Simulation summary

V6CSe2 [C2/m] by DFT (PBEsol) => mean first-shell distance at the V site 2.251 Å